Sn$_{7}$Au$_{2}$Ni$_{4}$ (C2/m)
functional: PBEsol
formation energy: -0.25 eV/atom